DFT results

BaLaZn2Sn2 [P-3m1] by r²SCAN => formation energy -0.69 eV/atom
Pd1 Rb2 S2 Se4 [P42/m] by r2SCAN+rVV10 => density 4.34 g/cm³, cohesive energy 3.15 eV/atom
Cs3 Ni1 O4 [P-1] by r2SCAN+U => density 4.79 g/cm³, energy above competing phases 34 meV/atom
Br3 Ho2 N1 [C2/m] by optB86b-vdW => density 6.47 g/cm³, energy above competing phases -11 meV/atom
Ga4B9N9Se4 [R-3m] by r2SCAN+rVV10 => volume 14.0 Å³/atom
Na1 S2 Yb1 [R-3m] by r²SCAN => shear modulus 31.1 GPa, Young's modulus 77 GPa
Lu6 Ni2 Sn1 [Immm] by r²SCAN => density 10.17 g/cm³, energy above competing phases 21 meV/atom, cohesive energy 4.71 eV/atom, states at Fermi level 0.64 per eV per atom
Sb2 Ti1 [I4/mcm] by r2SCAN+rVV10 => formation energy -0.45 eV/atom
Co2NiGa2 [I4/mmm] by r²SCAN => formation energy -0.19 eV/atom
I1 K4 Li1 O6 [C2/m] by r²SCAN => mass that the first step gives off as O2 4.1 %
B3 Mo2 W2 [Imm2] by r²SCAN => formation energy -0.32 eV/atom
Br4 Gd1 Na1 [P-1] by r2SCAN+rVV10 (remark: the magnetic order is undecided) => largest atomic moment 6.97 μB, magnetisation 0.46 T, lead of parallel spins over the best other order 0.0 meV per magnetic atom